Simulation summary

Crystal	Symmetry	System	Functional	Result
CuSiSr2	R3m	-	r2SCAN	r2SCAN square-wire resistivity ρ (w = 8 nm, T = 300 K, any SOC correction included) 37.3 μΩ·cm; electron transport relaxation time τ_tr at 300 K (Drude model, r2SCAN, incl. any SOC correction) 14.8 fs; phonon-limited resistivity at 77 K from the Ziman formula (r2SCAN, including any spin-orbit correction) 5.83 μΩ·cm; unscreened free-carrier plasma energy (r2SCAN meta-GGA, any SOC correction included) 3.00 eV; phonon-limited (1/ρ)(dρ/dT) at T = 300 K 0.365 % per K; resistivity anisotropy ρ_max/ρ_min (r2SCAN, with any spin-orbit correction) 31.92
Pd6ScZr	Fm-3m	spin-orbit: if heavy	r2SCAN	r2SCAN square-wire resistivity ρ (w = 8 nm, T = 300 K, any SOC correction included) 14.7 μΩ·cm